Calculated properties

At the HSE06 level, H_i in amorphous InGaZnO₄ generated with a cooling rate of 270 K/ps (mean across sites) (remark: a learned potential made the glass; not checked against measurements; some of its traps are shallow in r2SCAN, and may ionise in a larger cell) shows an energy difference at charge -1 (hydroxyl next to two trapped electrons minus hydride) of -0.49 eV.
According to HSE06 (relaxed in HSE06), interstitial H in amorphous In-Ga-Zn-O with an In:Ga:Zn atomic ratio of 3:1:2 (mean across sites) (remark: a learned potential made the glass; not checked against measurements; some of its traps are shallow in r2SCAN, and may ionise in a larger cell) has an energy difference at charge -1 (hydroxyl next to two trapped electrons minus hydride) of -0.26 eV.
At the r2SCAN level, interstitial H in amorphous Ga-Zn oxide (Ga:Zn = 1:2) (mean over sites) (remark: a learned potential made the glass; not checked against measurements; some of its traps are shallow in r2SCAN, and may ionise in a larger cell) shows an energy difference at charge -1 (hydroxyl next to two trapped electrons minus hydride) of -0.08 eV.
According to HISS, interstitial H in amorphous In-Ga-Zn-O with an In:Ga:Zn atomic ratio of 2:3:1 (mean across sites) (remark: a learned potential made the glass; not checked against measurements; some of its traps are shallow in r2SCAN, and may ionise in a larger cell) has an energy difference at charge -1 (hydroxyl next to two trapped electrons minus hydride) of -0.22 eV.
According to HISS, interstitial H in amorphous In-Ga-Zn-O with an In:Ga:Zn atomic ratio of 2:1:1 (mean across sites) (remark: a learned potential made the glass; not checked against measurements; some of its traps are shallow in r2SCAN, and may ionise in a larger cell) has an energy difference at charge -1 (hydroxyl next to two trapped electrons minus hydride) of -0.32 eV.